formula, symmetry, theory, result
Nb₄InSnC₂, P6̄m2, r²SCAN, Bader volume averaged over Nb sites 14.2 Å^3; Bader volume averaged over In sites 23.5 Å^3; Bader volume averaged over Sn sites 23.7 Å^3; Bader volume averaged over C sites 11.5 Å^3
Ba3TaO6, C2/m, r²SCAN, Bader volume averaged over Ba sites 24.3 Å^3; Bader volume averaged over Ta sites 9.0 Å^3; Bader volume averaged over O sites 15.5 Å^3
Sr₂MgZn₃, Fmmm, r²SCAN, Bader volume averaged over Sr sites 21.9 Å^3; Bader volume averaged over Mg sites 18.2 Å^3; Bader volume averaged over Zn sites 33.6 Å^3
La₃Fe₂Ge₂N₃, I4/mmm, r²SCAN, Bader volume averaged over La sites 20.0 Å^3; Bader volume averaged over Fe sites 13.5 Å^3; Bader volume averaged over Ge sites 17.3 Å^3; Bader volume averaged over N sites 15.7 Å^3
ThPt, Cmcm, r²SCAN, Bader volume averaged over Th sites 22.1 Å^3; Bader volume averaged over Pt sites 27.3 Å^3
ZnSnF₄, P1̄, r²SCAN, Bader volume averaged over Zn sites 8.6 Å^3; Bader volume averaged over Sn sites 20.2 Å^3; Bader volume averaged over F sites 13.2 Å^3
NiInSn, F-43m, r²SCAN, Bader volume averaged over Ni sites 15.5 Å^3; Bader volume averaged over In sites 20.0 Å^3; Bader volume averaged over Sn sites 23.1 Å^3
C22H24N2O8, P-1, r2SCAN+rVV10, Bader volume averaged over C sites 8.7 Å^3; Bader volume averaged over H sites 5.4 Å^3; Bader volume averaged over O sites 17.5 Å^3; Bader volume averaged over N sites 14.7 Å^3